DFT results

We ran HSE on fluorine-site bromine in rutile magnesium difluoride (P42/mnm, #136) and found that its shortest Br–F bond length, q = +4 is 1.82 Å, its magnitude of the Br displacement from its lattice site for defect charge +4 is 1.39 Å, its shortest Br–F bond length, q = +3 is 1.81 Å, its magnitude of the Br displacement from its lattice site for defect charge +3 is 2.12 Å, its shortest Br–F bond length, q = +2 is 1.87 Å and its magnitude of the Br displacement from its lattice site for defect charge +2 is 2.11 Å.